Calculations on HfSi2 in Pmmn with r2SCAN yield a ΔH_f of -0.53 eV/atom.